compound  symmetry  case  method  remark  result  measured
HfZrTi2O8  I-4  -  MACE-MPA-0 (machine-learned potential)  -  volume 11.0 Å^3/atom  -
Ba4PtPdBr2  P2/m  -  DFT (PBEsol)  -  D(E) averaged from about 0.4 eV below to about 0.4 eV above E_F 0.512 states/eV per atom  -
In2GeS5  P1  -  PET-OMat-S (machine-learned potential)  -  volume 29.6 Å^3/atom  -
In2SSe2  C2/m  sheet, 1 layer  r2SCAN+rVV10  -  effective mass of electrons 0.47 m_0  -
zinc-blende ZnS  F-43m  Mg substituting for Zn, 1 in 16  hybrid DFT (HSE06)  -  calculated widest DOS gap near the Fermi level E_F 3.430 eV; calculated energy of the lowest unoccupied state relative to the highest occupied state 3.430 eV  undoped ZnS (cubic, F-43m): band gap 3.8 eV (single crystal)
1T-TiSe2  -  -  r2SCAN+rVV10  -  unit cell dimension a 3.541 Å; unit-cell edge length c 6.088 Å  a = 3.54, c = 6.01 Å (1T)
Hf4Co2Ni2Si5Ge3  Cm  -  DFT (r2SCAN)  -  mean separation ⟨d⟩ between silicon and its 3 closest neighbors 2.340 Å; mean separation ⟨d⟩ between germanium and its 3 closest neighbors 2.447 Å  -
Nb2PdAl3  P63/mmc  Ti-for-Nb substitution, 1/12 substitution  hybrid DFT (HSE06)  doubtful: it includes the strain energy of another functional's geometry  energy of substitution 0.29 eV  -
Ba4Nb2O9  P63/m  -  DFT (r2SCAN)  -  formation enthalpy -3.15 eV/atom  -
K3LaF6(010) slab  C2/m  d_slab = 10.0 Å  hybrid DFT (HSE06)  -  conduction band minimum below the vacuum level 1.70 eV  -
Mg3MnO4(100) slab  I4/mmm  d_slab = 4.3 Å  BEEF-vdW  not the ground state  largest on-site spin moment 4.428 μ_B  -
LaNiRuGe2(100) slab  I-4m2  d_slab = 6.1 Å  DFT (LDA)  doubtful: it includes the strain energy of another functional's geometry  surface energy σ 1.69 J/m^2  -